Calculated properties

SevenNet-0 (machine-learned potential) predicts that Ni$_{4}$PdCo (space group No. 65) has an average volume per atom of 11.7 Å3/atom.